Simulation summary

| Crystal | Symmetry | Case | Functional | Calculated largest eigenvalue gap in the neighborhood of the Fermi level [eV] | Calculated E_LUMO − E_HOMO [eV] | experimental value |
|---|---|---|---|---|---|---|
| ordered Cd0.8Hg0.2S0.6Te0.4 | Cm | neutral Hg-on-Te antisite (next to 2 Cd and 2 Hg), 30-atom cell | hybrid DFT (HSE06) | 1.157 | 1.157 | - |
| Mg2SiO4 | Cmc2_1 | Nb incorporated on the Si sublattice, 1 in 6 | GW (G₀W₀@r2SCAN) | 3.501 | 3.501 | undoped Mg2SiO4 (forsterite, Pnma): band gap = 8.8 eV (298 K, approximate value) |
| Pb2AlNbO6 | Fm-3m | - | vdW-DF3-opt2 | 2.625 | 2.625 | - |
| tetragonal SrHfO3 | - | Pt incorporated on the Hf sublattice, 12.5% Pt | DD-PBE0 | 4.676 | 4.676 | undoped SrHfO3 (cubic perovskite, Pm-3m): band gap = 6.1 eV |